With r2SCAN+rVV10, we obtain for the reaction [C5H14NSi]* + MoO2Cl2 → Cl* + [C5H14NSi]MoO2Cl* at a full inhibitor layer of (dimethylamino)trimethylsilane (bound by SiMe3(NMe2) → SiC5H14N* + ½ H2; 1.9 per nm²) on bare Ir(111) (1.59 nm² cell) (remark: an unconfirmed saddle) a QTAIM charge of the reacting Ir atom at the transition state of -0.04 e, a QTAIM charge of the reacting N atom at the transition state of -1.43 e, a QTAIM charge of the reacting Mo atom at the transition state of 2.32 e and a QTAIM charge of the reacting Cl atom at the transition state of -0.53 e.